Calculated properties

formula & space group & system & method & remark & result \\
\hline
tetragonal Sr4SnTe5 & I4/mmm, tetragonal & +1.5% uniaxial strain along [001] & SG4 & - & volume 35.5 Å³ per atom \\
tetragonal Ag4Se3 & I41/amd, tetragonal & - & r2SCAN+D3(BJ) & - & volume 27.1 Å³ per atom \\
orthorhombic TiV2C2 & Immm, orthorhombic & - & LDA & - & formation energy -0.69 eV per atom \\
TiCoPtAl & I-4m2 & - & EAM (force field) & doubtful: it relaxed to a cell whose proportions differ from the given one's by over 8% & bulk modulus 176 GPa \\
tetragonal RhPdNi2Ge2 & P4mm, tetragonal & - & SCAN & - & calculated band gap 0.00 eV \\
tetragonal barium lithium orthosilicate (Li2BaSiO4) & I-42m, tetragonal & - & rigid-ion Morse (force field) & - & lowest optical phonon at the zone centre (negative if imaginary) 139.0 cm⁻¹ \\
Ag3AsS4 & I-42m & - & TM & - & mean electron effective mass 0.13 electron masses \\
monoclinic ordered Sr0.5Ca0.5N2 & C2, monoclinic & +2% uniaxial strain along [010] & PBEsol & - & volume 13.7 Å³ per atom \\
TlPS2Se2 & P1 & - & PET-MAD-S 1.6 (machine-learned potential) & - & bulk modulus 19 GPa \\
rhombohedral tin(IV) nitride (Sn3N4) & R-3m, rhombohedral & - & PBEsol & without LO-TO splitting & highest zone-center phonon frequency 636 cm⁻¹ \\
Pt8Cu & I4/mmm & - & GFN1-xTB (tight binding) & without LO-TO splitting & highest zone-center phonon frequency 142 cm⁻¹ \\
monoclinic WV2S2Se4 & Cm, monoclinic & - & PBEsol & doubtful: it includes the strain energy of another functional's geometry & formation energy -0.77 eV per atom \\
orthorhombic NiZnGa & Pmmm, orthorhombic & - & PBEsol+DMFT & - & largest lasting moment of a d shell in the paramagnet 0.022 μB; largest instantaneous moment of a d shell 0.941 μB; mass enhancement of the quasiparticles 1.123 \\
Be3MgS3Se & P3m1 & - & SevenNet-0+D3(BJ) (machine-learned potential) & - & formation energy -1.08 eV per atom \\
rhombohedral Na2SnTeO6 & R-3, rhombohedral & - & HSE06 & - & formation energy -1.46 eV per atom \\
tetragonal HfNi4 & I4/m, tetragonal & on the lattice of TaNi4 & r²SCAN & - & lowest optical phonon at the zone centre (negative if imaginary) 161.4 cm⁻¹ \\
Cu2SiS3 & Cmc21 & -3% biaxial strain in the (001) plane, other dimensions held & HSE06 & - & mean distance to the nearest neighbour 2.143 Å; shortest distance from Si to its first shell of neighbours 2.067 Å; longest distance from Si to its first shell of neighbours 2.221 Å \\
Sr6SSe3Te2 & C2/m & - & r²SCAN & doubtful & mean electron effective mass 0.38 electron masses \\
YTlS2 & R-3m & - & r²SCAN & without LO-TO splitting & highest zone-center phonon frequency 271 cm⁻¹ \\
trigonal Ti2S & P-3m1, trigonal & - & PBEsol & - & elastic Debye temperature 457.6 K \\
trigonal BaRu2O6 & P-31m, trigonal & - & SevenNet-l3i5 (machine-learned potential) & without LO-TO splitting & highest zone-center phonon frequency 594 cm⁻¹ \\
rhombohedral VPbO2 & R-3m, rhombohedral & - & SevenNet-l3i5 (machine-learned potential) & - & volume 15.5 Å³ per atom \\
orthorhombic Ga2SSe2 & Imm2, orthorhombic & +2% biaxial strain in the (001) plane, other dimensions held & HSE06 & - & calculated smallest direct gap 2.387 eV \\
Gd2AsN & P4/mmm & - & PET-OMat-S (machine-learned potential) & - & elastic constant C44 42.78 GPa; Poisson's ratio (Hill average) 0.230; longitudinal speed of sound in a polycrystal 4.581 km/s; transverse speed of sound in a polycrystal 2.713 km/s; elastic Debye temperature 324.4 K \\